First-principles data

Task: estimate the WC result for SnFe$_2$Ta (No. 225) (remark: not the ground state).
Answer: density of states within about 0.4 eV of the Fermi level 0.768 states/eV per atom, spin polarisation near the Fermi level 45.67 % and largest spin moment on one atom 0.678 μB

Q: What does r²SCAN give for a neutral Ag vacancy in LaAg2Al3 (P6/mmm) (36-atom cell)?
A: The density of states within about 0.4 eV of the Fermi level is 0.307 states/eV per atom.

Q: What does r2SCAN+SOC give for a neutral La vacancy (site 3 of 3) in La7Ir3 (P63mc) (40-atom cell)?
A: The density of states within about 0.4 eV of the Fermi level is 0.992 states/eV per atom.

Task: estimate the GGA-PBEsol result for arsenic replacing tin (As$_{\mathrm{Sn}}$) in Sn$_2$AuLa$_5$ (No. 55) (1 in 8).
Answer: density of states within about 0.4 eV of the Fermi level 1.046 states/eV per atom

Task: estimate the HISS result for silver replacing nickel (Ag$_{\mathrm{Ni}}$) in NiIrY$_2$ (No. 123) (1 in 8).
Answer: density of states within about 0.4 eV of the Fermi level 0.380 states/eV per atom

Q: What does HSE give for W$_2$Ti$_2$C$_3$ (No. 160)?
A: The density of states within about 0.4 eV of the Fermi level is 0.296 states/eV per atom.

Q: What does HSE give for Sn$_3$Pd$_3$Mg$_2$ (No. 193)?
A: The density of states within about 0.4 eV of the Fermi level is 0.281 states/eV per atom.

Q: What does GGA-PBEsol give for Au$_2$Cr (No. 139)?
A: The density of states within about 0.4 eV of the Fermi level is 0.688 states/eV per atom and the largest spin moment on one atom is 3.342 μB.

Q: What does r2SCAN+SOC give for a neutral germanium-site vacancy (V$_{\mathrm{Ge}}$) in PtNb$_6$Ge (No. 200) (32-atom cell)?
A: The density of states within about 0.4 eV of the Fermi level is 1.042 states/eV per atom.

Q: What does BEEF-vdW give for gallium replacing boron (Ga$_{\mathrm{B}}$) in Ta$_3$B$_2$ (No. 127) (25% Ga) (remark: doubtful: the average over energy may be far from the value at the Fermi level itself, and can even change the other way)?
A: The density of states within about 0.4 eV of the Fermi level is 0.342 states/eV per atom.

Task: estimate the GGA-PBEsol result for phosphorus replacing nitrogen (P$_{\mathrm{N}}$) in Mn$_8$N (No. 225) (1 in 4) (remark: doubtful).
Answer: density of states within about 0.4 eV of the Fermi level 1.088 states/eV per atom, spin polarisation near the Fermi level 4.26 %, net spin moment of the cell 3.344 μB and largest spin moment on one atom 2.346 μB

Task: estimate the r²SCAN result for iodine replacing tellurium (I$_{\mathrm{Te}}$) in Sn$_4$Sb$_3$Te (No. 65) (1 in 4).
Answer: density of states within about 0.4 eV of the Fermi level 0.450 states/eV per atom

Q: What does r²SCAN give for a neutral zinc-site vacancy (V$_{\mathrm{Zn}}$) (site 1 of 3) in Zn$_4$PdPt$_3$Ba$_2$ (No. 115) (30-atom cell)?
A: The density of states within about 0.4 eV of the Fermi level is 0.279 states/eV per atom.

Task: estimate the GGA-PBEsol result for a neutral germanium-site vacancy (V$_{\mathrm{Ge}}$) (next to 4 Nb, 1 Sc and 4 Y) in Nb$_2$ScYGe$_2$ (No. 99) (24-atom cell).
Answer: density of states within about 0.4 eV of the Fermi level 0.918 states/eV per atom

Q: What does r²SCAN give for Ag substituting for Ca in CaAuBi (F-43m) (1 in 8)?
A: The density of states within about 0.4 eV of the Fermi level is 0.149 states/eV per atom.

Q: What does v2-sregTM give for a neutral sulfur-site vacancy (V$_{\mathrm{S}}$) (next to 1 Ta and 2 Ti) in TaSnTiS$_6$ (No. 8) (27-atom cell)?
A: The density of states within about 0.4 eV of the Fermi level is 0.387 states/eV per atom.

Task: estimate the r2SCAN+SOC result for a neutral interstitial hydrogen atom (H$_{\mathrm{i}}$) in Mo$_5$W$_6$Nb (No. 71) (24-atom cell).
Answer: density of states within about 0.4 eV of the Fermi level 0.432 states/eV per atom

Task: estimate the r²SCAN result for manganese replacing tungsten (Mn$_{\mathrm{W}}$) (site 1 of 2) in ordered W$_{1.5}$Mo$_{1.5}$Al (No. 25) (1 in 12).
Answer: density of states within about 0.4 eV of the Fermi level 0.442 states/eV per atom

Q: What does r2SCAN+SOC give for GaNi$_4$Zr (No. 216)?
A: The density of states within about 0.4 eV of the Fermi level is 0.794 states/eV per atom.

Q: What does r²SCAN give for a neutral iron-site vacancy (V$_{\mathrm{Fe}}$) (site 3 of 4) in Co$_5$Fe$_{11}$ (No. 123) (32-atom cell)?
A: The density of states within about 0.4 eV of the Fermi level is 0.395 states/eV per atom, the spin polarisation near the Fermi level is -35.07 %, the net spin moment of the cell is 75.6 μB and the largest spin moment on one atom is 3.034 μB.

Task: estimate the r²SCAN result for AlLa (No. 63).
Answer: density of states within about 0.4 eV of the Fermi level 0.600 states/eV per atom, shear modulus (Hill average) 35.62 GPa, Young's modulus (Hill average) 87.70 GPa, Poisson's ratio (Hill average) 0.231, longitudinal speed of sound in a polycrystal 4.432 km/s and transverse speed of sound in a polycrystal 2.621 km/s

Q: What does DFT-LDA give for Sr2Cu3S2O3 (Imm2)?
A: The density of states within about 0.4 eV of the Fermi level is 0.475 states/eV per atom.

Q: What does N12 give for SnGe11 (R3)?
A: The density of states within about 0.4 eV of the Fermi level is 0.062 states/eV per atom.

Q: What does DFT-LDA give for calcium replacing niobium (Ca$_{\mathrm{Nb}}$) (12-fold site) in Nb$_5$Se$_4$ (No. 87) (1 in 15)?
A: The density of states within about 0.4 eV of the Fermi level is 0.581 states/eV per atom.

Task: estimate the r²SCAN result for neutral antisite gallium on the molybdenum sublattice (Ga$_{\mathrm{Mo}}$) in Ga$_2$Ni$_9$Mo (No. 123) (48-atom cell).
Answer: density of states within about 0.4 eV of the Fermi level 0.748 states/eV per atom

Task: estimate the r2SCAN+SOC result for arsenic replacing germanium (As$_{\mathrm{Ge}}$) (site 1 of 3) in Si$_8$C$_5$Ge$_3$ (No. 8) (1 in 6).
Answer: density of states within about 0.4 eV of the Fermi level 0.120 states/eV per atom

Q: What does r²SCAN give for a neutral cobalt-site vacancy (V$_{\mathrm{Co}}$) (6-fold site) in AlCoHf (No. 157) (27-atom cell)?
A: The density of states within about 0.4 eV of the Fermi level is 0.637 states/eV per atom.

Task: estimate the GGA-PBEsol result for nickel replacing platinum (Ni$_{\mathrm{Pt}}$) (site 2 of 5) in Zn$_3$Pt$_{12}$V (No. 123) (8.33% Ni).
Answer: density of states within about 0.4 eV of the Fermi level 0.836 states/eV per atom

Task: estimate the r²SCAN result for a neutral Xe interstitial in Sr2PtZn7 (P-4m2) (30-atom cell).
Answer: density of states within about 0.4 eV of the Fermi level 0.418 states/eV per atom

Task: estimate the r²SCAN result for Sn$_2$Co$_4$ScGe$_4$ (No. 121).
Answer: density of states within about 0.4 eV of the Fermi level 0.486 states/eV per atom

Task: estimate the DFT-LDA result for phosphorus replacing carbon (P$_{\mathrm{C}}$) in Ti$_2$MgC (No. 160) (1 in 7).
Answer: density of states within about 0.4 eV of the Fermi level 0.748 states/eV per atom

Task: estimate the HSE result for a neutral missing Sr atom in Sr2CoCuP2 (P-6m2, No. 187) (24-site supercell).
Answer: density of states within about 0.4 eV of the Fermi level 0.163 states/eV per atom, spin polarisation near the Fermi level 24.93 % and largest spin moment on one atom 1.791 μB